Simulation summary

* regular Si-Si bond near the interface of SiO2 on relaxed Si0.25Ge0.75(001), 0.7 Å into the Si0.25Ge0.75 from interface 2, total charge 0, reaction: Si-Si + H2 → Si-H + H-Si: r²SCAN+rVV10 + transition-state theory with a kT/h prefactor (remark: one path at one site in one model; a route with other bond changes is lower; not checked against measurements) common logarithm of the forward rate coefficient in s⁻¹, with zero-point correction, at 125 °C -6.0, common logarithm of the forward rate coefficient in s⁻¹, with zero-point correction, at 400 °C 2.0, log10(k$_{reverse}$ [s⁻¹]) at 125 °C, incl. ZPE -10.7, log10(k$_{reverse}$ [s⁻¹]) at 400 °C, incl. ZPE -0.8
* CH$_{3}$NCH$_{2}$/Mo(321): detailed balance with unit sticking on optB88-vdW//rev-vdW-DF2 (remark: the same calculation in rev-vdW-DF2 missed its lab check on binding energies) log10 of the desorption rate constant in s⁻¹ at 200 °C -9.6, log10 of the desorption rate constant in s⁻¹ at 300 °C -4.8, log10 of the desorption rate constant in s⁻¹ at 400 °C -1.6
* glassy Ga$_{2}$O$_{3}$, O atom (bonded to 3 Ga; 2.45 Å from the defect) at an O vacancy (charge 0; the missing O was bonded to 3 Ga; nearest metals Ga at 1.5 Å, Ga at 1.6 Å, Ga at 2.5 Å, Ga at 3.3 Å and Ga at 3.3 Å): LAK on r²SCAN geometries (remark: such values missed their lab check; a learned potential made the glass) oxygen-17 quadrupolar coupling C_Q 6.01 MHz
* NbIr (space group No. 51), r2SCAN structure, axes b < c < a: PBEsol + Boltzmann transport with a constant relaxation time (remark: the same calculation in r2SCAN missed its lab check on Hall coefficients for a constant mean free path) 295 K ordinary Hall coeff. (low field, B along a, − for electrons, + for holes) 1.28 ×10⁻¹⁰ m³/C, ordinary Hall effect (OHE) coefficient in a weak b-axis magnetic field at 295 K (negative for electrons) 1.74 ×10⁻¹⁰ m³/C, initial slope dρ_H/dB of the ordinary Hall resistivity at 295 K for B ∥ c (negative if electron-like) 0.832 ×10⁻¹⁰ m³/C, direction-averaged initial slope dρ_H/dB of the ordinary Hall resistivity at 295 K (negative if electron-like) 1.28 ×10⁻¹⁰ m³/C
* beta-silicon nitride (space group No. 176), complex formed by a Si-on-N antisite and a vacancy on the N sublattice, on the N site with 3 Si neighbours at a mean 1.73 Å and the N site with 3 Si neighbours at a mean 1.74 Å, net spin 0 μB at charge +2 and 1 μB at charge +1, in a metastable form at charge +1: DD-r²SCAN mass-weighted structural difference ΔQ = (Σ m$_{i}$ ΔR_i²)^½ between charge states +2 and +1 2.07 amu^½ Å, peak atomic displacement for the +2/+1 charge-state pair 0.23 Å
* 4H-silicon carbide (space group No. 186), complex formed by N replacing C and a H interstitial, 4H polytype, charge +1, spin 1/2, on the quasi-cubic site of C, about Cs symmetry, nucleus: C with 4 Si at 1.89 to 1.90 Å and 1 H at 2.06 Å, 2.06 Å from the atom with the most spin, mean of 2 alike: r²SCAN on HSE06 geometries (remark: this charge is never the stable one; in a test radical the isotropic part was over 25% off the all-electron value) A$_{iso}$(¹³C) 29.7 MHz, ¹³C anisotropic hyperfine parameter b (A∥ = a + 2b) 6.51 MHz
* zinc-blende GeSi, I replacing Ge: r²SCAN with HSE06 band edges double donor level (+/2+) above E$_{v}$ 0.33 eV, double donor level (+/2+) below E$_{c}$ 0.76 eV
* H-passivated InP(001) with a 2×2 reconstruction, reaction Al(CH3)3(g) + H* → Al(CH3)2* + CH4(g) (exchange with a surface group; the molecule's C atom bonds to the surface group's H atom, and the rest of the molecule stays on the surface) at a surface P atom, one H on each dimer, 1.39 nm² cell: transition-state theory on rev-vdW-DF2//r²SCAN+rVV10 (remark: not checked against measurements) log10 of the reaction rate per free site in s⁻¹ from the gas at 1 Torr and 400 °C 1.1, log10 of the reaction rate per free site in s⁻¹ from the gas at 1 Torr and 550 °C 1.0, log10 of the reaction rate per free site in s⁻¹ from the gas at 1 Torr and 700 °C 0.9, log10 of the rate constant in s⁻¹ from the adsorbed state at 400 °C 6.8, log10 of the rate constant in s⁻¹ from the adsorbed state at 550 °C 7.9, log10 of the rate constant in s⁻¹ from the adsorbed state at 700 °C 8.6
* gaseous WCp2⁺, quartet, cation of: bis(cyclopentadienyl)tungsten: ωB97X-D3(BJ) zero-point energy 4.656 eV
* H/Si(111) (1 ML, one H on each top Si), O atom (in C2H5O2; bonded to H and C) of reacted acetic acid (turned into C2H5O2 (with H from the slab, on Si)), coverage 0.87 per nm²: r²SCAN+rVV10 (remark: other products may be lower) r(O-H) 0.97 Å, r(O-C) 1.41 Å, height above the topmost non-hydrogen atom of the adsorbate-free surface 2.4 Å
* tetragonal (P42/nmc) Hf0.5Zr0.5O2 with W on 6.25% of the cation sites and compensating vacancies on 3.12% of the cation sites, stress-free, one quasi-random Zr15Hf14W2O64 cell: LDA (remark: not checked against measurements; the tetragonal cell is distorted, and is tetragonal only on average) shortest axis of the pseudocubic unit cell 5.023 Å, length of the middle pseudocubic axis 5.032 Å, max(a$_{pc}$, b$_{pc}$, c$_{pc}$) 5.144 Å
* non-crystalline In–Ga–Zn oxide with [In]:[Ga]:[Zn] = 4:2:3, O atom (neighbours Ga at 1.92 Å (which has 5 O), Zn at 2.01 Å (4 O), In at 2.15 Å (6 O); 2.89 Å from the defect) at an O vacancy (charge +1; the missing O was bonded to 1 In, 1 Ga and 1 Zn; nearest metals In at 1.5 Å, Zn at 2.1 Å, Zn at 2.8 Å, Ga at 3.2 Å and Ga at 3.4 Å): HSE06 on r²SCAN geometries (remark: a learned potential made the glass; this form is never the stable one in HSE06) s-channel spin population in the atom's projector augmented-wave sphere 0.007 electrons, p-orbital spin population in the atom's PAW sphere 0.050 electrons
* gas-phase dissociation SiCl(NMe2) → SiCl + NMe2: r²SCAN-D4//ωB97X-D3(BJ) (remark: not checked against measurements) bond dissociation energy at 0 K 3.81 eV
* reduced-density amorphous InGaZnO$_{4}$ (ρ = 5.53 g cm⁻³), In atom (bonded to 7 O; to 6 O without the defect; 3.11 Å from the defect) at interstitial H (charge +1; as a hydroxyl; nearest metals Zn at 2.5 Å, In at 2.6 Å, In at 2.6 Å, In at 2.7 Å and Ga at 2.9 Å): r2SCAN (remark: such values missed their lab check, which had only other elements; a learned potential made the glass) ¹¹⁵In quadrupole coupling C_Q (eQV_zz/h) 216 MHz, electric-field-gradient (EFG) asymmetry η 0.66
* hydrogenated amorphous silicon, with 10% H (modelled as H12Si108), one NH3 molecule, at one cell's bottleneck, in a ring of 12 Si atoms, centred 2.25 Å from the nearest atom of the undisturbed glass, closest contact H to H 1.79 Å, at the transition state: r²SCAN+rVV10 (remark: a learned potential made the glass; bonds of the glass change; for the intact gas, which may also react with the glass; another electronic state may be lower; a lower path may be missing) overall charge on the molecule by Bader partitioning -0.03 e, maximum bond length in the molecule 1.024 Å, maximum atomic displacement of the glass 4.37 Å, glass strain energy 1.74 eV, deformation energy E$_{def}$ remaining after guest removal 0.79 eV
* brookite TiO$_{2}$ with 5 Ti replaced by Sn in a cell of 8 formula units, one quasi-random cell, stress-free, space group P1: HSE06 on r²SCAN+rVV10 geometries (remark: not checked against measurements; the brookite cell's phonons weren't tested) computed energy gap 4.28 eV